DFT results

1. Fe6CoNi (space group Amm2, orthorhombic): EAM (force field) GH 68.88 GPa, Young's modulus E in the Hill approximation 181.8 GPa, Poisson's ratio νH in the Hill approximation 0.320, polycrystalline longitudinal sound velocity 5.668 km s⁻¹, speed of sound (shear waves, polycrystal) 2.917 km s⁻¹, Debye characteristic temperature from elastic data 429.5 K
2. LaAs (lanthanum monoarsenide) (space group F-43m, cubic): PBEsol GH 2.41 GPa, Young's modulus E in the Hill approximation 7.09 GPa, E − E_rocksalt 570.5 meV/atom
3. ordered GaP0.75Sb0.25 (space group Amm2, orthorhombic): r2SCAN GH 49.13 GPa, Young's modulus E in the Hill approximation 121.2 GPa, Poisson's ratio νH in the Hill approximation 0.234, empirically predicted hardness HV 7.419 GPa, polycrystalline longitudinal sound velocity 5.542 km s⁻¹
4. Ba2ZrSnO6 (space group P4/mmm, tetragonal): rigid-ion Morse (force field) GH 99.10 GPa, Young's modulus E in the Hill approximation 248.2 GPa, C11 324.9 GPa, C12 88.79 GPa, C13 90.36 GPa, C33 315.0 GPa
5. HfZrW2Mo2 (space group Imm2, orthorhombic): PET-MAD-S 1.6 (machine-learned potential) GH 82.13 GPa, Young's modulus E in the Hill approximation 212.7 GPa
6. ordered LaSb0.25P0.75 (space group Pm-3m, cubic): PBE (remark: doubtful) GH 40.03 GPa, Young's modulus E in the Hill approximation 100.0 GPa, C11 152.2 GPa, C12 23.65 GPa, C44 28.87 GPa, Poisson's ratio νH in the Hill approximation 0.249
7. KMgBi (space group P4/nmm, tetragonal): RPBE GH 11.48 GPa, Young's modulus E in the Hill approximation 28.16 GPa, C11 42.14 GPa, C12 5.76 GPa, C13 9.31 GPa
8. K2Te (space group Fm-3m): PET-MAD-S 1.6 (machine-learned potential) GH 6.94 GPa, Young's modulus E in the Hill approximation 17.86 GPa, C11 24.46 GPa, C12 8.71 GPa, C44 6.38 GPa
9. CoAu2Cu (space group C2/m, monoclinic): EAM (force field) GH 40.33 GPa, Young's modulus E in the Hill approximation 111.3 GPa, Poisson's ratio νH in the Hill approximation 0.380, polycrystalline longitudinal sound velocity 3.736 km s⁻¹, speed of sound (shear waves, polycrystal) 1.645 km s⁻¹, Debye characteristic temperature from elastic data 227.3 K
10. ordered LaCl1.5I1.5 (space group Amm2, orthorhombic): optB88-vdW GH 13.97 GPa, Young's modulus E in the Hill approximation 35.66 GPa
11. Ga7SbAs8 (space group Pm): MACE-MPA-0 (machine-learned potential) GH 20.62 GPa, Young's modulus E in the Hill approximation 54.57 GPa, Poisson's ratio νH in the Hill approximation 0.323, polycrystalline longitudinal sound velocity 3.929 km s⁻¹, speed of sound (shear waves, polycrystal) 2.009 km s⁻¹, Debye characteristic temperature from elastic data 230.5 K
12. TiSi3C4 (space group P3m1): SevenNet-0 (machine-learned potential) GH 86.32 GPa, Young's modulus E in the Hill approximation 226.7 GPa, C11 336.6 GPa, C12 139.1 GPa, C13 126.1 GPa, C33 363.6 GPa
13. PbGe (space group F-43m), at 4 GPa: PET-OMat-S (machine-learned potential) GH 21.73 GPa, Young's modulus E in the Hill approximation 57.37 GPa, C11 70.17 GPa, C12 44.58 GPa, C44 30.98 GPa
14. SnSi2O6 (space group C2, monoclinic): LDA GH 24.37 GPa, Young's modulus E in the Hill approximation 60.60 GPa, Poisson's ratio νH in the Hill approximation 0.243, polycrystalline longitudinal sound velocity 4.319 km s⁻¹, speed of sound (shear waves, polycrystal) 2.516 km s⁻¹
15. ScY2AlO6 (space group R3, rhombohedral): SevenNet-l3i5 (machine-learned potential) GH 66.07 GPa, Young's modulus E in the Hill approximation 174.3 GPa, C11 276.0 GPa, C12 142.1 GPa, C13 101.3 GPa, C33 223.5 GPa
16. RuPt2NiSi4 (space group Pm, monoclinic): MACE-MPA-0 (machine-learned potential) GH 77.50 GPa, Young's modulus E in the Hill approximation 203.3 GPa
17. MnFe3B4 (space group Pm, monoclinic): MACE-MPA-0 (machine-learned potential) GH 162.3 GPa, Young's modulus E in the Hill approximation 391.1 GPa, Poisson's ratio νH in the Hill approximation 0.205, polycrystalline longitudinal sound velocity 7.862 km s⁻¹, speed of sound (shear waves, polycrystal) 4.792 km s⁻¹, Debye characteristic temperature from elastic data 794.5 K
18. HfTaNbVO8 (space group Cmm2, orthorhombic): PET-OMat-S (machine-learned potential) GH 84.71 GPa, Young's modulus E in the Hill approximation 222.1 GPa, Poisson's ratio νH in the Hill approximation 0.311, polycrystalline longitudinal sound velocity 6.571 km s⁻¹, speed of sound (shear waves, polycrystal) 3.442 km s⁻¹, Debye characteristic temperature from elastic data 497.7 K
19. HgZnSSe (space group R3m): Stillinger-Weber (force field) GH 28.27 GPa, Young's modulus E in the Hill approximation 74.82 GPa, C11 110.9 GPa, C12 51.19 GPa, C13 48.55 GPa, C33 117.2 GPa
20. GeSSe (space group P3m1, trigonal): r²SCAN+D3(BJ) GH 24.83 GPa, Young's modulus E in the Hill approximation 61.76 GPa, C11 152.5 GPa, C12 44.11 GPa, C13 10.91 GPa
21. Cu2GaInO4 (space group P-3m1, trigonal): MACE-MPA-0 (machine-learned potential) GH 43.81 GPa, Young's modulus E in the Hill approximation 118.1 GPa, C11 176.9 GPa, C12 83.61 GPa, C13 87.24 GPa, C33 336.9 GPa
22. ordered Mg0.4Zn0.6O (space group Cm, monoclinic): rigid-ion Morse (force field) GH 34.62 GPa, Young's modulus E in the Hill approximation 95.88 GPa
23. MgTaHg6 (space group P-6m2, hexagonal): PET-OMat-S (machine-learned potential) GH 15.48 GPa, Young's modulus E in the Hill approximation 43.01 GPa, C11 80.57 GPa, C12 57.03 GPa, C13 49.90 GPa, C33 113.8 GPa
24. YSb (yttrium monoantimonide) (space group F-43m, cubic): PBEsol GH 2.22 GPa, Young's modulus E in the Hill approximation 6.54 GPa, E − E_rocksalt 646.0 meV/atom, Poisson's ratio νH in the Hill approximation 0.473, polycrystalline longitudinal sound velocity 3.152 km s⁻¹
25. ordered Sn0.5Si0.5O2 (space group F-43m, cubic): SevenNet-0 (machine-learned potential) GH 23.74 GPa, Young's modulus E in the Hill approximation 66.10 GPa, C11 118.5 GPa, C12 93.63 GPa, C44 36.57 GPa, Poisson's ratio νH in the Hill approximation 0.392
26. Ta5C6 (space group P63/mcm): PET-OMAD-S (machine-learned potential) GH 149.1 GPa, Young's modulus E in the Hill approximation 373.4 GPa, C11 455.4 GPa, C12 121.7 GPa, C13 173.3 GPa, C33 413.2 GPa
27. MgGeSSe (space group R3m, rhombohedral): PBE GH 29.81 GPa, Young's modulus E in the Hill approximation 76.00 GPa, C11 105.8 GPa, C12 37.85 GPa, C13 33.30 GPa
28. NaAgO (space group P4/mmm, tetragonal): SevenNet-l3i5 (machine-learned potential) GH 27.28 GPa, Young's modulus E in the Hill approximation 69.81 GPa, C11 66.74 GPa, C12 30.28 GPa, C13 24.78 GPa, C33 241.3 GPa
29. BaIn2SbP (space group P63mc, hexagonal): PBE GH 22.96 GPa, Young's modulus E in the Hill approximation 57.11 GPa, C11 66.42 GPa, C12 21.49 GPa, C13 22.37 GPa
30. Na2AgAl3O6 (space group C2/c, monoclinic): PBEsol GH 70.69 GPa, Young's modulus E in the Hill approximation 182.7 GPa, maximum zone-centre vibrational frequency of the computational cell 649.3 cm⁻¹, relative energy vs. the C2/m ordering with 67% heteroatomic pairs -7.281 meV/atom, Poisson's ratio νH in the Hill approximation 0.292, polycrystalline longitudinal sound velocity 7.208 km s⁻¹
31. Heusler VMn2Al (space group Fm-3m, cubic): MACE-MPA-0 (machine-learned potential) GH 86.57 GPa, Young's modulus E in the Hill approximation 223.4 GPa, C11 274.7 GPa, C12 129.1 GPa, C44 97.19 GPa, Poisson's ratio νH in the Hill approximation 0.290
32. Cd4SSe2Te (space group Pm, monoclinic): Stillinger-Weber (force field) GH 29.22 GPa, Young's modulus E in the Hill approximation 73.78 GPa